Computed values

- FeCo2Pd6 (C2/m): r2SCAN with spin–orbit coupling magnetic anisotropy energy density 0.66 MJ/m³, magnetocrystalline energy 0.17 meV per magnetic atom, μ₀H_a 2.0 T, hardness parameter κ 1.08, upper bound on (BH)_max 141 kJ/m³, spin-only magnetisation 0.84 T
- NbVAs (Pnma, #62): r2SCAN ε2^inter(0.5 eV) 93, ε2^inter(0.75 eV) 61, ε2^inter(1 eV) 37, ε2^inter(1.25 eV) 31, ε2^inter(1.5 eV) 30, ε2^inter(2 eV) 22
- C9H14ClNO4 (P-1, #2): r2SCAN+rVV10 modulus of rigidity 6.4 GPa, Young modulus 16.3 GPa, Poisson's ratio σ 0.28, mass per unit volume 1.54 g/cm3, bulk modulus under hydrostatic loading 11.7 GPa, universal elastic anisotropy index 1.5
- K2OsO4 (C2/m, #12): r2SCAN mean net atomic charge of K from Bader analysis 0.87 e, mean net atomic charge of Os from Bader analysis 2.29 e, mean net atomic charge of O from Bader analysis -1.01 e
- Sr4Pt4Si (P42/n, #86): r2SCAN intraband plasma frequency 2.57 eV, root mean square (RMS) electron velocity on the Fermi surface 3.79 ×10⁵ m/s, ρλ 30.6 ×10⁻¹⁶ Ω m², minimum unscreened plasma frequency 2.51 eV, maximum plasma frequency 2.60 eV, resistivity–mean free path product along the best axis 29.9 ×10⁻¹⁶ Ω m²
- Hf2Pt3Ag (P4mm): r2SCAN calculated E_gap 0.00 eV
- CoAu2F8 (C2/m, #12): r2SCAN+U+rVV10 saturation magnetization 0.31 T, spin polarisation at the Fermi level -3 %
- K2SnCl6 (P21/c): r2SCAN+rVV10 n(K 3p) per atom summed over filled states 6.0, occupied K 3p band center relative to the valence band maximum -11.14 eV, n(Sn 5s) per atom summed over filled states 1.0, occupied Sn 5s band center relative to the valence band maximum -7.49 eV, n(Sn 5p) per atom summed over filled states 1.8, n(Cl 3p) per atom summed over filled states 5.5
- K4NiO4 (P42/nmc): r2SCAN+U shifted to the HSE06 gap calculated energy difference ΔE (absorption onset minus band gap) 0.27 eV, absorption threshold for vertical transitions at α = 10 μm⁻¹ 2.21 eV, direct absorption coefficient at 589 nm 0.18 per μm, ideal solar cell efficiency for a 0.5 μm thick absorber with direct absorption only 13.4 %
- Ba2As2Te5 (P21, #4): r2SCAN with spin–orbit coupling spin splitting of the valence band 18 meV, spin splitting ΔCB 0.00 meV, spin-splitting parameter α of the conduction band 0.11 eV Å
- KB5O7(OH)2·H2O (P21/c, #14): r2SCAN+rVV10 ΔEf -2.17 eV atom⁻¹
- Sr2LaAl2Sb4 (C2/m, #12): r2SCAN+rVV10 ρλ along the worst axis 119 ×10⁻¹⁶ Ω m²
- Hf2CuAs3 (P-4m2): r2SCAN unscreened Drude plasma energy 4.34 eV, smallest eigenvalue of the unscreened plasma frequency tensor 2.46 eV, energy of the lowest-lying plasmon 19.02 eV, solar-weighted absorptance of an optically thick sample 47 %, daylight transmittance of a 10 nm film 28 %, hyperbolic spectral bandwidth Δ(ħω) 0.00 eV
- Hf2W2C3 (C2/m, #12): r2SCAN mean interband ε″ (800–2500 nm) 26
- Pt8Cu2In (C2/m, #12): r2SCAN n(In 5p) per atom summed over filled states 2.2, centroid of the occupied In 5p PDOS (EF = 0) -4.78 eV
- CuBr-IV (P4/nmm, #129): r2SCAN+rVV10 modulus of rigidity 10.9 GPa, Young modulus 28.6 GPa, Poisson's ratio σ 0.31, mass per unit volume 5.58 g/cm3, bulk modulus under hydrostatic loading 22.9 GPa, universal elastic anisotropy index 1.4 [experiment: CuBr (F-43m): density 5.1 g/cm³, bulk modulus 38.7 GPa]